First-principles data

When a substitutional P dopant in Ir (#225) is calculated with RPBE (remark: not checked against measurements), the formation energy relative to the most stable P site is 0.00 eV.
We ran ωB97M-V//ωB97X-D3(BJ) on gaseous Br2 (name: bromine) and found that its multiplicity of the most stable spin state is 1.
We ran HSE06 on r²SCAN+rVV10 geometries on a (111) superlattice of rock-salt MgO and BeO (4 and 2 cation planes in turn, stress-free) (remark: not checked against measurements; the rock-salt cell is partly reconstructed) and found that its energy with respect to 0.667 rock-salt MgO + 0.333 wurtzite BeO is 238.9 meV per formula unit.
When an In atom (bonded to 5 O; 2.07 Å from the defect) at an O vacancy (charge +2; the missing O was bonded to 1 In and 3 Zn; nearest metals In at 2.1 Å, Zn at 2.3 Å, Zn at 2.7 Å, Zn at 3.1 Å and Zn at 3.2 Å) in amorphous oxide of In and Zn in the atomic ratio 1:3 is calculated with LAK on r²SCAN geometries (remark: such values missed their lab check, which had only other elements; a learned potential made the glass; the sign means little, as η is near 1), the ¹¹⁵In C_Q is -135 MHz.
We ran rev-vdW-DF2 on Pb on W's site in free-standing monolayer 2H-WS2 (remark: such values missed their lab check) and found that its trap level E_t − E_v (−/2−) is 1.89 eV, its trap depth E_c − E_t (−/2−) is -0.03 eV and its ε(-1/-2) vs. vacuum is -4.04 eV.
We ran RPBE//r²SCAN+rVV10 on the reaction N-H* + SiI4 → N-SiI3* + HI (first ligand exchange) on β-Si3N4(0001) substrate with reactive-site densities of 6.0 NH2/nm² and 6.0 NH/nm² (1.50 nm² cell) (remark: r2SCAN+rVV10 missed its lab check on barriers; a lower path may exist) and found that its activation energy from the adsorbed state is 1.61 eV, its ΔE‡ measured from the infinitely separated reactants is 1.86 eV, its activation energy of the reverse reaction starting from the adsorbed products is 1.08 eV and its overall reaction barrier, maximum energy rise from any state to a subsequent state, including product desorption is 1.86 eV.
We ran PBEsol ΔSCF on r²SCAN+rVV10 geometries on a C atom (in C6H18HfN3; bonded to 3 H and N; one of 6 alike) of the adsorbed product of the step O-H* + Hf(NMe2)4 → O-Hf(NMe2)3* + HNMe2 on hydroxylated wurtzite ZnO(0001) (5.6 bridging OH/nm²) (coverage 0.92 per nm²) (remark: not checked against measurements; the slab has an unscreened polarization field; the product may have lower forms) and found that its C 1s XPS chemical shift vs. C bonded to 3 H and one N in gaseous tetrakis(dimethylamido)hafnium is -1.89 eV.
We ran r²SCAN+rVV10 on Ge-doped m-Hf0.25Zr0.75O2 (P21/c), 3.12 cat% Ge (stress-free, one quasi-random Zr24Hf7GeO64 cell) (remark: not checked against measurements) and found that its mean optical dielectric constant is 4.80.
We ran r²SCAN on polar orthorhombic (Pca21) ZrO2 with Y on 6.25% of the cation sites, Ti on 3.12% of the cation sites and compensating vacancies on 1.56% of the O sites (stress-free, one quasi-random Zr29Y2TiO63 cell, single domain, axis 1 the long one and 3 along the polarization as counted from fluorite) (remark: not checked against measurements) and found that its elastic modulus C11 is 312 GPa, its elastic modulus C22 is 367 GPa, its elastic modulus C33 is 372 GPa, its elastic modulus C23 is 120 GPa, its elastic modulus C13 is 93 GPa and its elastic modulus C12 is 119 GPa.
We ran ωB97X-D3(BJ) on a reaction intermediate of BF3 + AlCl3 → BClF2 + AlCl2F (ligand exchange, gas phase) (singlet, with both the old and the new bonds) and found that its B–F distance (bond broken in the reaction) is 1.50 Å, its Mayer bond order of the B–F bond broken in the reaction is 0.68, its Al–Cl distance (bond broken in the reaction) is 2.21 Å, its Mayer bond order of the Al–Cl bond broken in the reaction is 0.79, its r_B–Cl (bond formed during the reaction) is 2.08 Å and its boron-chlorine bond order from Mayer analysis for the bond that the reaction forms is 0.63.
We ran r²SCAN+rVV10 on the band of the Si-O stretch of OH bonded to In and Si (mixed with the motion of the slab's own bonds; one mode per cell) at the reacting site after the step O-H* + InMe3 → O-InMe2* + CH4 on (101) surface of α-cristobalite SiO2 with 4.9 Q³ silanols/nm² (1.6 nm² cell) (remark: not checked against measurements; the product may have lower forms) and found that its out-of-plane IR intensity per cell is 59 km/mol.
When the gas-phase ion-pair formation e⁻ + HfF4(NHMe2) → HfF3(NHMe2)⁺ + F⁻ + e⁻ is calculated with B2GP-PLYP-D3(BJ)//ωB97X-D3(BJ) (remark: not checked against measurements), the minimum energy thermochemically required for the reaction at 0 K is 9.14 eV.